DFT results

At the DFT (LDA) level, trigonal IrCuK2H6 (P-3m1, #164) shows a VRH shear modulus G of 14.37 GPa, a Young's modulus (Voigt–Reuss–Hill average) of 37.31 GPa, an elastic stiffness c11 of 46.60 GPa, an elastic stiffness c12 of 15.45 GPa and an elastic stiffness c13 of 0.73 GPa.
According to DFT-r2SCAN, a palladium dopant on a cadmium site (Pd_{Cd}) in wurtzite-stannite CdCu2SiS4 (1 of 4 replaced) has a computed widest gap in the density of states around EF of 1.391 eV and a computed highest occupied to lowest unoccupied eigenvalue gap of 0.000 eV. Experimentally, undoped CdCu2SiS4 (orthorhombic, Pmn21) has a band gap of 2.45 eV.
According to r2SCAN+SOC, the neutral hydrogen interstitial (H_{i}) in tetragonal NiRh (I41/amd, #141) (36-atom cell, Rh-rich growth conditions) (remark: doubtful: it includes the strain energy of another functional's geometry) has a formation energy E_f of 0.23 eV.
At the EAM (force field) level, the (001) surface of Nb (Cccm) (4.8 Å film) shows a γ_surf of 1.67 J m-2. Measurements on Nb (Im-3m) find a mean surface energy of 2.1 J/m² (high temperature, printed temperature unit doubtful).
At the r2SCAN+SOC level, a lead dopant on a bismuth site (Pb_{Bi}) in rhombohedral Bi2AuPd3Sb6 (R-3, #148) (1 of 8 replaced) shows a N(E) within ~0.4 eV of EF of 0.388 states/eV per atom.
At the HISS level, LaRh2P2 (I4/mmm) shows a N(E) within ~0.4 eV of EF of 0.274 states/eV per atom.
At the DFT-HSE06 level, a neutral scandium vacancy (V_{Sc}) in orthorhombic BiSc2LaO6 (Pmm2, #25) (30-atom supercell) shows an average outward relaxation of the first-neighbor shell around the defect of 0.556 Å and a maximum host-atom displacement of 2.486 Å.
At the revTPSS level, the (110) surface of RuAsSe (P21/c) (8.2 Å film) shows a VBM depth below vacuum of 4.97 eV.